DFT results

| compound | symmetry | theory | remark | mean electron effective mass [electron masses] |
|---|---|---|---|---|
| BeCd₂Se₃ | P3m1, No. 156 | r²SCAN+D3(BJ)-ATM | - | 0.14 |
| Ca₂Zn₃CdSe₄Te₂ | P1, No. 1 | r²SCAN | - | 0.18 |
| InAl₃P₃Sb | P3m1, No. 156 | HSE06 | doubtful | 0.21 |
| Li2ZnGeTe4 | I-42m | PBEsol | - | 0.21 |
| Al3AsSb2 | P3m1 | PBEsol | - | 0.10 |
| BaSr₂Ca₂Te₅ | C2/m, No. 12 | PBEsol | doubtful | 0.35 |
| Ba4PI4Br | C2/m | r²SCAN | doubtful | 0.55 |
| Zn2SnS4 | I-4 | HSE06 | - | 0.24 |
| Cs₂KCo₃Se₆ | C2/m, No. 12 | HLE17 | doubtful | 0.49 |
| CsSnSb | R3m, No. 160 | vdW-DF2 | - | 0.83 |
| InSeO₃F | P2₁/m, No. 11 | N12 | - | 0.58 |
| FrK₃Cl₄ | Cmmm, No. 65 | r²SCAN | - | 0.43 |